DFT results

crystal	symmetry	system	functional	binding energy of the loosest Li atom [eV]	voltage for the loosest Li atom [V]	volume that the loosest Li atom takes up [Å³]	change of the cell's net moment with one Li atom removed [μB]
lithium tin silicide (Li9Sn2Si)	#6	element: Li	r2SCAN meta-GGA	0.62	0.62	-0.2	0.00
Li8O(BO3)2	#2	element: Li	r2SCAN meta-GGA	3.91	3.91	-0.7	1